First-principles data

Task: estimate the r2SCAN on HSE06 geometries result for Al on Hf's site next to Lu on Hf's site in monoclinic HfO2 [P21/c] (charge -1, spin 1/2, about C1 symmetry, nucleus: O with 1 Al at 1.89 Å, 1 Hf at 2.14 Å and 1 Lu at 2.57 Å, with the most spin) (remark: this charge is never the stable one; in a test radical the isotropic part was over 25% off the all-electron value).
Answer: isotropic ¹⁷O hyperfine coupling a -82.4 MHz and axial ¹⁷O hyperfine coupling b (A∥ = a + 2b) -83.1 MHz